| Compound | Case | Method | Remark | Segregation energy from the film's middle (negative if favorable) [eV per Al] |
|---|---|---|---|---|
| freestanding (111)-oriented ZrO2 thin film 6 cation layers thick, cut from the ferroelectric orthorhombic Pca2_1 phase | P ∥ c, 1 × (OH⁻ at +P, H⁺ at −P), 2 Al_Zr + 1 V_O per 46 Å² cell, dopants in the +P surface cation layer | LDA on r2SCAN+rVV10 geometries | the same calculation in r2SCAN+rVV10 missed its lab check; includes a lasting rearrangement of the host | -0.777 |